According to r2SCAN meta-GGA, a nanosheet of Pt₄SeS₇ (remark: doubtful) has a CBM depth below vacuum of 4.68 eV. At the DFT (PBE) level, a (112̄0)-oriented MgZnO₂ surface [R3̄m, no. 166] (d_slab = 7.5 Å) shows a CBM depth below vacuum of 3.43 eV. At the B3LYP level, a (100)-oriented TiGeO₄ surface [Cmmm, no. 65] (d_slab = 9.6 Å) shows a CBM depth below vacuum of 5.80 eV. According to r2SCAN meta-GGA, a nanosheet of Hf₂ZrTiS₈ has a CBM depth below vacuum of 5.47 eV.